crystal	case	theory	remark	isotropic part of the ⁸⁹Y hyperfine tensor [MHz]	Y-89 axial HFCC b (A∥ = a_iso + 2b) [MHz]
alpha-quartz GeO2	substitutional N impurity at the O site adjacent to a substitutional Y impurity at the Ge site, charge +1, spin 1/2, about C1 symmetry, nucleus: Y with 5 O at 2.05 to 2.81 Å and 1 N at 2.37 Å, part of the defect, 2.37 Å from the atom with the most spin	r2SCAN on HSE06 geometries	a lower, rearranged state exists; the isotropic part lacks core polarization	7.92	-0.88